Simulation summary

CHfN2Ti2 (space group Imm2)
functional: PET-OMat-S (machine-learned potential)
V/N: 10.6 Å3/atom

Co3GdNi2 (space group P6/mmm)
functional: PET-OMat-S (machine-learned potential)
V/N: 13.8 Å3/atom

ordered Ga0.5Al0.5P (space group R3m), V_Ga (q = 0), calculated in a cell of 28 atoms
functional: r²SCAN
total spin magnetic moment of the cell: 2.998 μB
largest atomic spin magnetic moment: 0.232 μB

TiMoTe4 (space group P-6m2)
functional: rev-vdW-DF2
DOS within ~0.4 eV of E_F: 0.427 states/eV per atom

ordered Ga0.4Al0.6 (space group Immm), (010)-oriented surface, 4.1 Å thick
functional: GGA-PBEsol
average nearest-neighbour interatomic distance: 2.751 Å
z_max − z_min of the slab's atomic positions: 2.265 Å
minimum interatomic distance: 2.741 Å

Ge4Si (space group Imm2)
functional: r²SCAN
calculated widest DOS gap near the Fermi level E_F: 0.702 eV
calculated E_gap (HOMO-LUMO): 0.702 eV
measured: Ge0.8Si0.2 (alloy, Fd-3m): band gap = 0.86 eV (single crystal)

Tl3AsSe2S (space group Cm)
functional: GGA-PBEsol
harmonic mean of the directional hole effective masses: 0.286 mₑ
E_mix (ref. Tl3AsSe3 and Tl3AsS3, both R3m): 1.942 meV/atom

HfTaTe4 (space group P2/m)
functional: PBE+rVV10L
calculated E_g: 0.00 eV